formula & space group & system & method & remark & result \\
\hline
TS3 structure for aqueous OH⁻ cleavage of the Si-Si bond of the silicon cluster model SiH$_{2}$(SiH$_{3}$)-SiH$_{3}$ & - & 2 further explicit waters, etchant at 1 mol/L, associative path; at this point: H transfer & B3LYP-D4/C-PCM & - & Si(central)–Si(leaving) bond length 4.063 angstrom; modulus of the imaginary frequency ω$_{i}$ 1037 cm-1 \\
gaseous GaMe2(SiH3) & - & name: dimethyl(silyl)gallium & binary-encounter-Bethe (BEB) theory on G0W0 levels//ωB97X-D3(BJ) & this method missed its lab check & total electron ionization (EI) cross-section maximum 14.7 Å² \\
amorphous-phase Al$_{2}$O$_{3}$, θ(F) = 7.2 nm⁻² & - & ligand transfer F* + Zn(CH3)2 → CH3* + ZnF(CH3), which hands CH3 to a top Al atom (originally bonded to 2 O and 2 F), cell area 1.11 nm² & r2SCAN+rVV10 & one patch of a glass that a learned potential made; the surface is metastable, as it has a lower form & length of the newly formed C-Al bond in the product 1.92 angstrom \\
ZnTe & F-43m & P on Te's site, in its lowest form at each charge & DD-r2SCAN & not checked against measurements & principal value of the isotropic elastic dipole tensor, P, for q = -1 and E$_{F}$ = E$_{VBM}$ (positive = expansive) -6.7 eV \\
a 3-atom Au cluster on monolayer 1T-SnS2 & - & lowest form found, unreacted with the surface & rev-vdW-DF2 & the same calculation in r2SCAN+rVV10 missed its lab check; a much lower form may have been missed; the flat form may be barely stable, or a saddle & per-atom energy with the bulk metal as zero 1.14 eV; average energy per atom needed to remove all atoms of the cluster from the surface to vacuum as free atoms 2.23 eV \\
gaseous Cr(CO)5(SMe2) & - & name: pentacarbonyl(dimethyl sulfide)chromium & binary-encounter-Bethe (BEB) theory on G0W0 levels//ωB97X-D3(BJ) & not checked against measurements & total electron-impact ionization cross section at 8 eV 0.170 Å²; total electron-impact ionization cross section at 10 eV 0.896 Å²; total electron-impact ionization cross section at 12 eV 1.81 Å²; total electron-impact ionization cross section at 15 eV 3.54 Å²; total electron-impact ionization cross section at 20 eV 9.19 Å²; total electron-impact ionization cross section at 30 eV 18.4 Å² \\
F/a-HfO$_{2}$ at 6.7 F atoms nm⁻² & - & surface F atom (bonded to Si of the adsorbate; 1.9 Å below the adsorbate-free surface's top heavy atom) beside reacted Si2Cl6 (split into Cl5FSi2 (with F from the slab, on Hf) and Cl (on Hf)), adsorption density 0.84 nm⁻² & HSE06 ΔSCF on r2SCAN+rVV10 geometries & its lab check passed, but had no case like this; one small patch, and a learned potential made the glass; the surface is metastable, as it has a lower form; other products may be lower & E$_{B}$(F 1s) (adsorbate-free surface E$_{vac}$ = 0, calibrated to one experimental line) 692.92 eV \\
gaseous PH2SiH3 & - & - & ωB97X-D3(BJ) & - & μ 0.73 D \\
bare RuAl(110) & - & ordered monolayer of the thiol C18H38S (R-SH → RS* + ½ H2, R = octadecyl), 3.19 molecules per nm², 2 per cell & r2SCAN+rVV10 on rev-vdW-DF2 geometries & this kind of calculation missed its lab check; r2SCAN+rVV10's magnetism here may be an artefact; such changes were mostly too negative & work-function modification Δϕ due to the coating -1.06 eV \\
wurtzite GaN & P63mc & Ca on Ga's site next to Li on Ga's site, charge -2, spin 1/2, about Cs symmetry, nucleus: Ga with 4 N at 1.94 to 1.96 Å, 3.35 Å from the atom with the most spin & PBEsol on HSE06 geometries & - & ⁶⁹Ga quadrupole coupling constant 4.73 MHz; ∫(ρ↑ − ρ↓) dV over the atom's Voronoi cell -0.001 electrons \\
V_O + S near the interface of amorphous Al$_{2}$O$_{3}$ on beta-Ga$_{2}$O$_{3}$($\bar{2}$01) & - & 1.1 Å into the a-Al$_{2}$O$_{3}$ from interface 1 & TASK & one site in one model; a metastable level in HSE06; the passivant doesn't stay bonded at the defect; includes a wider rearrangement of the stack; its depth differs with its charge; the same calculation in HSE06 missed its lab check & (+6/+5) CTL referenced to the VBM of β-Ga$_{2}$O$_{3}$ 1.14 eV \\
[Ge(C$_{2}$H$_{2}$O$_{3}$)(OH)$_{4}$]2− in water & - & octahedral, singlet, ligand bound by 1 alcohol O and 1 carboxyl O; ligand, in any protonation state: glycolate & B3LYP-D4/C-PCM with 12 explicit outer waters & - & average germanium–alcohol O bond length 1.927 angstrom; ⟨r(Ge–O_carboxyl)⟩ 2.050 angstrom; average germanium–hydroxide bond distance 1.885 angstrom; number of hydrogen bonds donated to outer-sphere water molecules 4; H-bond count with outer waters (solute as acceptor) 11 \\
4H-SiC & P63mc & B on C's site, 4H polytype, charge 0, nearly C3v symmetry & HSE06 at r2SCAN's lattice & - & ⟨d(B–Si)⟩ (defect B, 4 neighbors, 96-site cell, 1 k-point) 1.950 angstrom \\
reaction of Sn(OH)$_{3}$Cl with H$_{2}$O to form Sn(OH)$_{4}$ and HCl in the gas phase & - & - & PW6B95-D3(BJ)//ωB97X-D3(BJ) & the same calculation in ωB97M-V missed its lab check on activation energies; the saddle lies below the separated products & H(TS) − H(separated reactants) at 298 K on the singlet (S = 0) surface 37.3 kJ/mol \\
zincblende ZnSe & F$\bar{4}$3m & Ti atom occupying a Zn lattice site, total spin moment of 0 μB in the +2 charge state and 1 μB in the +1 charge state & r2SCAN + one-dimensional multiphonon theory with HSE06 coupling & other routes probably dominate; such values missed their lab check badly, and real capture can be far faster & direct non-radiative multiphonon capture cross-section for holes at 300 K, defect initially in charge state +1 7.5e-22 cm² \\
(0001)-cut slab of B4 (wurtzite, P63mc) ZnO with 7 cationic layers and vacuum on both sides & - & 2×2 cell, with 2 × (OH⁻ added on the positive face and H⁺ added on the negative face), doped with 1 Ga for Zn and 1 N for O per 36 Å² cell, dopants in the outermost cation layer at the polarization's positive face & one-shot HSE06 on r2SCAN+rVV10 orbitals and geometries & not checked against measurements & solution energy (taking up β-Ga2O3 and NH3 and giving off wurtzite ZnO and H2O) 0.920 eV per Ga \\
rutile GeO$_{2}$ & P4$_{2}$/mnm & Rh atom occupying a Ge lattice site, charge 0, spin 1/2, about D2h symmetry, nucleus: O with 3 Ge at 1.88 to 1.91 Å, 3.93 Å from the atom with the most spin, mean of 8 alike & HSE06 & - & ¹⁷O HFC principal value A$_{ii}$ (lowest in magnitude) -0.01 MHz; intermediate-magnitude principal value of the ¹⁷O hyperfine tensor -0.05 MHz; principal component of A(¹⁷O) with the largest absolute value -1.79 MHz; core correction A$_{1c}$ to the ¹⁷O Fermi-contact hyperfine coupling 0.33 MHz \\
InGaZnO$_{4}$:P (R3m, 11.1% substitution on the Ga site, [P] = 1.4×10²¹ cm⁻³) & - & gallium and zinc occupying different crystal layers, neutral dopant superlattice, r2SCAN cell parameters of the undoped host, site symmetry m (C$_{s}$), SOC excluded & LAK on r2SCAN geometries & not checked against measurements; another form is close in energy, and other methods may prefer it & Fermi energy referenced to the CBM (RBA, dopant-free host, same electron density) 1.848 eV; electronic density of states at E$_{F}$ from the undoped band structure, rigidly filled with the same number of conduction electrons 3.1e+21 per eV per cm³ \\
freestanding ($\bar{1}$11)-oriented monoclinic ZrO$_{2}$ (P21/c) thin film with a thickness of 6 cation layers & - & 1 substitutional Be (Zr site, central layers) and 1 V_O per 44 Å² supercell, clean slab & PBEsol on r2SCAN+rVV10 geometries & not checked against measurements & dopant solution energy per Be atom, wurtzite BeO consumed and monoclinic ZrO$_{2}$ released 2.943 eV per Be; absolute change on doping in the vacuum-level difference between the two faces 0.28 eV \\
GaP & F-43m & Cu on Ga's site at the Ga core of the 30° Shockley partial, Burgers vector 1/6⟨112⟩, line along ⟨110⟩, glide plane (111), core structure: glide set, with its core atoms paired along the line, one defect per 15.4 Å of line & dielectric-dependent r2SCAN hybrid on r2SCAN geometries & the same calculation in r2SCAN missed its lab check in Si & defect–dislocation interaction energy at E$_{F}$ = E$_{g}$/2 above the VBM, attraction counted as positive, charge 0 at the core and -2 in bulk 0.81 eV \\
Ge-I & - & Sb-vacancy complex, at the measured lattice, charge -1, spin 1, about C3v symmetry, nucleus: Ge with 4 Ge at 2.45 to 2.50 Å, 2.5 Å from the atom with the most spin, mean of 6 alike & PBEsol on HSE06 geometries & the ground state is unsure; probably depends on the cell's size; the isotropic part lacks core polarization & isotropic component of the germanium-73 hyperfine tensor -5.50 MHz; anisotropic ⁷³Ge hyperfine coupling constant b (A∥ = a + 2b) -1.14 MHz \\
a free-standing (001) film of 6 cation layers cut from polar orthorhombic (Pca21) Hf0.5Zr0.5O2 & - & polar axis c, Hf and Zr in alternate planes, with 1 × (NH2⁻ added on the positive face and H⁺ added on the negative face) per 26 Å² cell & one-shot HSE06 on r2SCAN+rVV10 orbitals and geometries & not checked against measurements; rough, as the bare film leaves this phase & total-energy change per pair of compensating surface charges, relative to the bare film, with NH$_{3}$ consumed (negative if favored) 0.200 eV \\
Rh(CH$_{2}$CHCH$_{2}$)(CO)$_{2}$* → Rh(CH$_{2}$CHCH)(CO)$_{2}$* + H* elementary reaction on Si-terminated MnP-type RhSi ((011) facet, axes b < a < c) with an Rh precoverage of 20.2 per nm² & - & A = 1.58 nm² & harmonic transition-state theory on r2SCAN+rVV10//rev-vdW-DF2 & the same calculation in rev-vdW-DF2 missed its lab check on clean surfaces' barriers; the barrier may be too high, as the path starts above the reactants' lowest state; may be too fast, as any rise to the separated fragments isn't counted & log10 of the reactive sticking coefficient at 300 °C 0.0 \\
an O vacancy near the interface of amorphous SiO2 on amorphous InGaZnO4 (model 2) & - & 1.8 Å into the amorphous SiO2 from interface 1, total charge 0, reaction: among the atoms of Si-Si + NH3, a step that breaks Si-H and N-H and forms Si-H and N-H & HISS & one path at one site in one model; only one step of a longer route, starting from an intermediate; not checked against measurements & energy of the final state relative to the initial state 0.00 eV \\
the reaction Rh(CH2CHCH2)2(CH2CHCH)* → Rh(CH2CHCH2)2* + CH2CHCH* on Rh(100) & - & - & RPBE//rev-vdW-DF2 & a bond is so stretched that an adsorbate may be little more than its pieces; the path may not begin at the reactant's pose & activation energy (E$_{a}$) relative to the adsorbed reactant state 0.16 eV \\
CuAu-I AlGaAs$_{2}$ & - & Ir atom occupying a Ga lattice site, ordered alloy & r2SCAN with HSE06 band edges & - & ZPL position for hole capture by a center of charge -1 1.08 eV; structural relaxation energy after a defect of charge -1 captures a hole 0.13 eV; mean phonon energy ħω for hole capture at q = -1 29 meV; lower bound on the Huang–Rhys factor S for hole capture in charge state -1 4.4; classical barrier for nonradiative hole capture in charge state -1 1.76 eV; emission FWHM at 300 K for hole capture in charge state -1 0.20 eV \\
amorphous In-Ga-Zn-O (In:Ga:Zn = 2:3:1) & - & O atom (bonded to 1 In, 1 Ga and 1 Zn; 2.82 Å from the defect) at an O vacancy holding one H (charge -1; as H on metal; the missing O was bonded to 3 In; nearest metals In at 1.8 Å, In at 2.3 Å, In at 2.5 Å, Zn at 2.9 Å and Ga at 3.0 Å) & r2SCAN & such values missed their lab check; a learned potential made the glass; metals trap two of the electrons, and in HSE06 such forms are almost never as stable as charge +1 & oxygen-17 quadrupolar coupling C_Q 2.98 MHz; electric field gradient asymmetry parameter 0.57 \\
amorphous In-Ga oxide (In:Ga = 1:2) & - & O atom (bonded to 3 Ga at 1.87 to 1.90 Å), defect-free, quenched sample 6 & LAK on r2SCAN geometries & such values missed their lab check; a learned potential made the glass & oxygen-17 quadrupolar coupling C_Q 6.52 MHz \\
excess V atom in non-crystalline Ru$_{70}$Ta$_{30}$ & - & largest-void insertion with ionic relaxation, mean of the per-site values & PBEsol on r2SCAN geometries & the same calculation in r2SCAN missed its lab check; a learned potential made the glass; some hops end in hardly any well; single hops understate the barrier to diffusion & lowest single-hop migration barrier 1.63 eV \\
InGaZnO4 (R3m) with Y on 6.25% of the Zn sites (7.7×10²⁰ cm⁻³) & - & crystal with Ga and Zn in separate layers, periodic array of neutral dopants, at the undoped r2SCAN lattice, no spin-orbit coupling & r2SCAN & not checked against measurements & height of the Fermi level above the conduction band bottom in the undoped crystal with the same free-electron density and a uniform neutralising background 1.003 eV \\
reaction H$_{2}$O$_{2}$ + Ga(OH)$_{2}$(NHGaF$_{2}$(H$_{2}$O))(H$_{2}$O) → GaF$_{2}$(OOH)(H$_{2}$O) + Ga(OH)$_{2}$(NH$_{2}$)(H$_{2}$O) in water & - & 1 mol dm⁻³ in pure water, undissociated forms, no explicit solvent & PBE0-D3(BJ)/SMD//B3LYP-D4 & checked against only a few measurements & free energy of reaction ΔG$_{r}$ (T = 25 °C) 20.4 kJ/mol \\
GaAl3P4 & P-43m & Br on P's site, an ordered alloy, in the growth that favours it most, with chemical potentials relative to the elements of -1.52 eV for Br and -1.05 eV for P & r2SCAN with HSE06 band edges & not checked against measurements & E$_{f}$(q = +2, E$_{F}$ = E$_{VBM}$) -0.56 eV; E$_{f}$(q = 0, E$_{F}$ = E$_{VBM}$) 3.06 eV \\